[r2SCAN+rVV10] Cs2Sn(NH2)6 (P-3): Cs-site V_zz = 6.67 ×10²¹ V/m², asymmetry parameter of the electric field gradient at Cs = 0.00, magnitude of C_Q(Cs) = 0.553 MHz, frequency of the uppermost Cs NQR line = 0.119 MHz, Sn-site V_zz = -1.15 ×10²¹ V/m², asymmetry parameter of the electric field gradient at Sn = 0.00
[DFT (r2SCAN)] hexagonal ordered GdBeGe0.5Si0.5 (P-6m2, No. 187): Gd-site V_zz = 0.75 ×10²¹ V/m², asymmetry parameter of the electric field gradient at Gd = 0.00, magnitude of C_Q(Gd) = 23.0 MHz, frequency of the uppermost Gd NQR line = 11.5 MHz, Ge-site V_zz = 2.11 ×10²¹ V/m², asymmetry parameter of the electric field gradient at Ge = 0.00
[r2SCAN+rVV10] monoclinic C4H7CdIN2OS2 (P21/c, No. 14): Cd-site V_zz = -9.74 ×10²¹ V/m², asymmetry parameter of the electric field gradient at Cd = 0.23, O-site V_zz = 15.9 ×10²¹ V/m², asymmetry parameter of the electric field gradient at O = 0.45, magnitude of C_Q(O) = 9.82 MHz, frequency of the uppermost O NQR line = 2.84 MHz
[DFT (r2SCAN)] monoclinic O2 S2 Sc3 (C2/m, No. 12): O-site V_zz = 0.87 ×10²¹ V/m², asymmetry parameter of the electric field gradient at O = 0.46, magnitude of C_Q(O) = 0.538 MHz, frequency of the uppermost O NQR line = 0.156 MHz, S-site V_zz = 0.97 ×10²¹ V/m², asymmetry parameter of the electric field gradient at S = 0.60
[DFT (r2SCAN)] trigonal Ga2 La1 Pt2 Y1 (P-3m1, No. 164): Ga-site V_zz = 15.8 ×10²¹ V/m², asymmetry parameter of the electric field gradient at Ga = 0.00, magnitude of C_Q(Ga) = 65.5 MHz, frequency of the uppermost Ga NQR line = 32.7 MHz
[DFT (r2SCAN)] tetragonal La2 O2 Zn1 (I4/mmm, No. 139): La-site V_zz = 5.00 ×10²¹ V/m², asymmetry parameter of the electric field gradient at La = 0.00, magnitude of C_Q(La) = 24.9 MHz, frequency of the uppermost La NQR line = 5.33 MHz, Zn-site V_zz = 11.3 ×10²¹ V/m², asymmetry parameter of the electric field gradient at Zn = 0.00
[DFT (r2SCAN)] tetragonal Ga1 Mn1 Si1 (I4/mmm, No. 139): Mn-site V_zz = 0.95 ×10²¹ V/m², asymmetry parameter of the electric field gradient at Mn = 0.00, magnitude of C_Q(Mn) = 7.61 MHz, frequency of the uppermost Mn NQR line = 2.28 MHz, Ga-site V_zz = -3.98 ×10²¹ V/m², asymmetry parameter of the electric field gradient at Ga = 0.00
[DFT (r2SCAN)] monoclinic Ag2 S2 Se2 Si1 Sr1 (C2, No. 5): Si-site V_zz = 1.05 ×10²¹ V/m², asymmetry parameter of the electric field gradient at Si = 0.40, Se-site V_zz = 22.3 ×10²¹ V/m², asymmetry parameter of the electric field gradient at Se = 0.68, S-site V_zz = 9.52 ×10²¹ V/m², asymmetry parameter of the electric field gradient at S = 0.70